First-principles data

trigonal SnSiGe2 (P3m1, no. 156), -1.6% (0001) biaxial strain
functional: PET-OMat-S (machine-learned potential)
strain energy per atom: 5.125 meV atom⁻¹
mean in-plane stress σ_∥ (positive = tensile): -2.029 GPa

MnFe2 (Cmmm), +1.5% biaxial strain in the (001) plane, other dimensions held
functional: MEAM (force field)
strain energy per atom: 6.053 meV atom⁻¹
mean in-plane stress σ_∥ (positive = tensile): 5.212 GPa

cubic SnSi7 (P-43m, no. 215), -1% (001) biaxial strain
functional: MS2
strain energy per atom: 2.299 meV atom⁻¹
mean in-plane stress σ_∥ (positive = tensile): -1.703 GPa

monoclinic TiGeSiO6 (P2, no. 3), -2% axial strain in the [010] direction
functional: rigid-ion Morse (force field)
strain energy per atom: 1.384 meV atom⁻¹
σ_uniaxial (tensile > 0): -1.277 GPa

shandite (Ni3Pb2S2), -1.5% (0001) biaxial strain
functional: PBEsol
strain energy per atom: 3.267 meV atom⁻¹
mean in-plane stress σ_∥ (positive = tensile): -1.966 GPa

monoclinic YNbPtZn (Pm, no. 6), +1% (001) biaxial strain
functional: CHGNet 0.3.0 (machine-learned potential)
remark: doubtful: it relaxed to a cell whose proportions differ from the given one's by over 8%
strain energy per atom: 1.794 meV atom⁻¹
mean in-plane stress σ_∥ (positive = tensile): 1.370 GPa

orthorhombic HfZrTi2N4 (Pmmm, no. 47), -0.8% (010) biaxial strain
functional: MACE-MPA-0 (machine-learned potential)
strain energy per atom: 2.534 meV atom⁻¹
mean in-plane stress σ_∥ (positive = tensile): -4.721 GPa

tetragonal Ba3Zr2TiO9 (P4/mmm, no. 123), +1% axial strain in the [110] direction
functional: PBEsol
strain energy per atom: 1.036 meV atom⁻¹
σ_uniaxial (tensile > 0): 2.457 GPa